DFT results

Mg20Sb13 [P-3] by r2SCAN+rVV10 → bulk modulus 46 GPa
Ca2Bi2O7 [P3121] by r²SCAN → bulk modulus 118 GPa
LiMg2AlTeSe3 [Pmn21] by r2SCAN+rVV10 → bulk modulus 42 GPa
Zr2Ge2As [Amm2] by r²SCAN → bulk modulus 109 GPa
Lu15Co16Ni17 [F-43m] by r²SCAN → bulk modulus 134 GPa
Zr3NiN [Cmcm] by r²SCAN → bulk modulus 164 GPa
Fe3RuPd12 [P4/mmm] by r²SCAN → bulk modulus 189 GPa
Heusler Fe2TiGe by r²SCAN → bulk modulus 233 GPa
ZnNi12O6(OH)10F4 [C2/m] by r2SCAN+U → bulk modulus 97 GPa
Ba4Al6O13 [I-43m] by GGA-PBEsol → bulk modulus 84 GPa
Pt4Si7 [Pnma] by r²SCAN → bulk modulus 146 GPa
Cs2Se3S [P2_1/c] by r2SCAN+rVV10 → bulk modulus 13 GPa